Relaxed structures from a DFT study of these cases:
- bulk tetragonal (P42/nmc) HfO2; clamped to the polar phase's lattice in its (100) plane, pseudocubic indices, fourfold axis in the plane along the polar phase's long axis
- bulk rock-salt TiN; stress-free
- a shorted capacitor of tetragonal (P42/nmc) HfO2 (100) between N-ended TiN(111) electrodes; 8 cation planes thick, clamped to the polar phase's lattice, pseudocubic indices, fourfold axis in the plane along the polar phase's long axis, rock-salt TiN strained to fit the film, abrupt single-domain model

They can include metastable forms, forms that only their symmetry keeps from distorting, and reference structures, such as a clean host or a free molecule. Many lattices were held, and may come from another functional. Learned potentials proposed many of the starting structures, and made any amorphous part.

A periodic stack of film and electrode (48 Hf, 60 N, 96 O and 50 Ti atoms), relaxed in r2SCAN+rVV10 with its third lattice vector free:
254
Lattice="5.2214 0 0 0 15.0354 0 -2.3119 7.5226 36.7621" pbc="T T T"
O 1.043 11.815 1.048
O 4.269 5.552 1.146
O 1.572 6.403 1.09
O 1.756 3.664 1.192
O 0.988 9.055 1.235
O 3.723 10.887 1.171
O 3.667 13.591 1.196
O 1.383 0.738 1.285
O 3.929 1.88 1.271
O 3.621 8.044 1.588
Hf 0.517 2.173 2.282
Hf 3.049 15.288 2.267
Hf 0.159 7.377 2.355
Hf 2.511 9.806 2.425
Hf 4.96 12.518 2.431
Hf 2.692 5.015 2.574
O 4.5 1.181 3.581
O 1.19 3.707 3.645
O 1.386 11.07 3.625
O 1.025 13.621 3.553
O 1.862 1.204 3.685
O 3.801 3.765 3.672
O 1.517 6.181 3.694
O 4.128 6.303 3.69
O 4.008 11.303 3.697
O 0.929 8.574 3.788
O 3.675 13.836 3.765
O 3.497 8.935 3.957
Hf 2.481 12.423 4.772
Hf 0.025 4.947 4.883
Hf -0.109 9.998 4.943
Hf 0.115 14.91 4.926
Hf 2.709 2.544 4.964
Hf 2.542 7.498 5.021
O 1.678 13.794 6.074
O 1.155 16.283 6.14
O 3.761 16.274 6.118
O 4.214 3.749 6.222
O 1.607 3.771 6.16
O 3.623 6.24 6.198
O 1.009 6.256 6.174
O 0.983 11.287 6.161
O 3.578 11.304 6.195
O 1.534 8.758 6.289
O 4.304 13.852 6.32
O 4.148 8.797 6.356
Hf 0.075 2.425 7.385
Hf 2.713 14.993 7.379
Hf 2.627 4.99 7.49
Hf 0 7.482 7.464
Hf 2.613 10.025 7.49
Hf -0.018 12.475 7.486
O 4.227 16.252 8.627
O 1.019 3.725 8.661
O 1.525 6.219 8.71
O 4.149 6.236 8.669
O 4.145 11.253 8.725
O 1.06 13.747 8.669
O 1.602 16.238 8.668
O 3.648 3.771 8.804
O 0.944 8.703 8.814
O 1.51 11.227 8.756
O 3.657 13.773 8.773
O 3.576 8.816 8.884
Hf 2.589 2.44 9.93
Hf 0.031 15.013 9.941
Hf -0.049 4.964 9.955
Hf 2.526 7.476 9.969
Hf 2.581 12.503 9.973
Hf -0.068 10.014 10.054
O 1.58 3.745 11.148
O 3.653 6.233 11.118
O 3.713 16.277 11.109
O 1.059 6.202 11.231
O 3.584 11.25 11.226
O 1.607 13.788 11.215
O 1.132 16.264 11.224
O 1.567 8.725 11.287
O 1.009 11.24 11.317
O 4.212 13.805 11.27
O 4.17 3.814 11.412
O 4.145 8.845 11.494
Hf 0.033 7.457 12.427
Hf 0.108 17.534 12.43
Hf 2.608 4.97 12.512
Hf 0.029 12.588 12.499
Hf 2.744 15.046 12.51
Hf 2.626 9.973 12.598
O -0.819 16.135 13.489
O 3.951 6.374 13.551
O 1.081 3.803 13.65
O 0.966 8.771 13.73
O 4.146 11.324 13.684
O 1.156 13.774 13.715
O 1.34 6.252 13.768
O 3.743 13.794 13.825
O 1.52 11.226 13.863
O 1.733 16.287 13.877
O 3.627 3.845 14.051
O 3.561 8.946 14.303
Hf -0.195 5.248 14.939
Hf 0.024 10.182 15.032
Hf 2.646 12.503 14.98
Hf 0.159 15.12 14.984
Hf 2.263 7.529 15.081
Hf 2.344 17.726 15.202
O 3.41 6.115 15.995
O 3.86 16.394 15.978
O 0.822 3.813 16.094
O 3.591 11.067 16.175
O 1.764 13.903 16.166
O 0.862 6.398 16.29
O 1.337 8.99 16.257
O 0.923 11.555 16.337
O -0.787 13.862 16.332
O 1.19 16.392 16.51
O 3.355 3.631 16.918
Hf 2.081 5.185 17.372
Hf 3.01 15.006 17.366
Hf 2.321 10.289 17.463
Hf -0.248 17.59 17.517
Hf 0.511 13.134 17.865
O 3.599 9.103 18.326
O 0.71 4.047 18.632
O 1.493 14.657 18.632
O 1.855 11.793 18.72
O 3.912 16.32 18.669
O 2.748 6.267 18.785
O 3.941 13.561 18.795
Hf 3.8 7.661 19.729
Ti 3.089 12.248 20.314
Ti 3.242 15.248 20.363
Ti 0.618 4.556 20.494
N -0.293 6.251 20.904
N -0.272 12.137 21.023
N -0.318 9.051 21.132
N 2.325 10.651 21.147
N 2.319 13.685 21.105
N 2.295 16.672 21.134
N 2.359 4.605 21.2
N 2.417 7.655 21.207
N -0.302 15.159 21.191
N -0.303 18.128 21.169
Ti 0.554 10.69 21.911
Ti 0.515 13.631 21.94
Ti 0.643 7.604 22.05
Ti 0.589 16.647 22.023
Ti 3.192 18.095 22.021
Ti 3.165 9.321 22.146
Ti 3.163 5.992 22.204
N 1.499 9.131 23.414
N 1.536 6.184 23.472
N -1.075 7.585 23.471
N -1.077 10.548 23.491
N 1.373 12.13 23.466
N 1.392 15.128 23.495
N -1.085 16.733 23.518
N 1.526 18.066 23.529
N -1.191 19.674 23.495
N -1.073 13.63 23.583
Ti 2.35 13.64 24.385
Ti -0.323 12.131 24.529
Ti -0.181 6.092 24.57
Ti -0.217 9.097 24.614
Ti 2.335 10.67 24.587
Ti -0.292 15.144 24.57
Ti 2.373 16.608 24.596
Ti -0.256 18.184 24.573
Ti 2.316 19.604 24.615
Ti 2.425 7.628 24.666
N 3.234 6.107 25.836
N 0.623 7.607 25.821
N 3.228 9.145 25.814
N 0.612 10.631 25.826
N 3.206 12.134 25.798
N 0.635 13.628 25.811
N 3.22 15.118 25.809
N 0.624 16.636 25.839
N 3.247 18.139 25.83
N 0.627 19.646 25.838
Ti 1.476 6.14 27.044
Ti -1.129 7.644 27.029
Ti 1.496 9.104 27.032
Ti -1.125 10.584 27.025
Ti 1.498 12.139 27.034
Ti -1.146 13.627 27.034
Ti 1.495 15.111 27.028
Ti -1.111 16.651 27.043
Ti 1.514 18.153 27.046
Ti -1.108 19.672 27.047
N -0.254 6.113 28.242
N -0.268 9.127 28.243
N 2.364 10.637 28.236
N -0.26 12.125 28.243
N -0.248 15.124 28.242
N 2.384 16.624 28.24
N 2.35 7.606 28.253
N 2.359 13.622 28.261
N -0.244 18.149 28.268
N 2.376 19.639 28.266
Ti 0.549 7.604 29.406
Ti 3.151 9.111 29.44
Ti 0.614 10.635 29.422
Ti 3.201 6.092 29.5
Ti 3.236 12.152 29.536
Ti 0.693 13.632 29.521
Ti 3.228 15.088 29.484
Ti 0.626 16.626 29.482
Ti 3.321 18.147 29.599
Ti 0.715 19.557 29.572
N 1.582 18.075 30.497
N -1.051 19.735 30.522
N -1.168 7.609 30.607
N 1.471 9.104 30.638
N 1.47 12.058 30.561
N -1.016 13.616 30.581
N 1.453 15.205 30.567
N -1.144 16.592 30.572
N 1.422 21.195 30.627
N -1.159 10.628 30.659
Ti -0.223 9.227 31.853
Ti -0.253 20.946 31.945
Ti 2.297 7.589 31.997
Ti -0.253 15.189 32.047
Ti 2.385 10.683 32.146
Ti -0.217 12.223 32.115
Ti 2.323 16.745 32.06
N 0.627 10.645 32.828
N 0.535 7.592 32.892
N -1.955 9.05 32.944
N -1.952 15.279 32.891
N 0.652 16.615 32.943
N -1.956 12.147 32.995
N 0.588 13.699 32.989
N 3.136 18.21 33.076
N 0.52 19.646 33.124
N -1.955 21.306 33.091
Ti 2.397 13.738 33.499
Ti -0.319 18.035 33.668
Ti 2.301 19.757 33.691
Hf -0.856 7.776 34.356
O 0.096 9.17 35.373
O 2.568 13.836 35.422
O 2.015 19.372 35.539
O -0.609 18.179 35.553
O -0.551 21.312 35.638
O 0.207 12.521 35.825
O 1.701 16.252 35.904
O 2.713 10.83 35.985
Hf 0.845 10.512 36.441
Hf -1.655 12.486 36.518
Hf 0.995 14.508 36.61
Hf 2.855 17.709 36.573
Hf 0.282 19.886 36.59
